First-principles data

orthorhombic Ga2In3P4As (Imm2, no. 44), -1.5% biaxial strain in (001), no Poisson relaxation by HSE06 hybrid DFT => lowest zone-centre optic mode frequency (negative when imaginary) 52.87 1/cm
Ga5N3As2 (R3m) by SOGGA => lowest zone-centre optic mode frequency (negative when imaginary) 37.01 1/cm
cubic PdPtSc2 (Fm-3m, no. 225) by HSE06 hybrid DFT => lowest zone-centre optic mode frequency (negative when imaginary) 66.89 1/cm
orthorhombic PbHgAg2S2Te2 (Fmm2, no. 42) by DFT (PBEsol) => lowest zone-centre optic mode frequency (negative when imaginary) 28.60 1/cm